Simulation summary

At the r2SCAN+rVV10 level, a hexagonal YCu5(10-10)/orthorhombic MgSiN2(120) stack (remark: this method failed a lab check: work of separation) shows a work of separation of 3.05 J m⁻². According to r2SCAN+rVV10, PtSe2 on MoSi2N4 has a binding energy per unit area of 16.7 meV/Å^2, a separation between the two sheets of 3.42 Å and an interface dipole (ID) of 0.160 eV.